{"compound": "Rb4SiO4", "space_group": "P42/nmc", "system": "F on O's site", "method": "the study of a defect in HSE06 (on r2SCAN's structures)", "E_C − E_D (HSE06) [eV]": 0.52, "HSE06 acceptor ionisation energy of the defect, measured from the top of the valence band [eV]": 4.20, "deepest defect transition level measured from the nearer of the VBM and CBM (HSE06) [eV]": 0.52}